First-principles data

monoclinic Mg4Pt3AuAl2 in C2
functional: r²SCAN+SOC
electronic DOS in a window of about ±0.4 eV centered on the Fermi energy: 0.300 states/eV per atom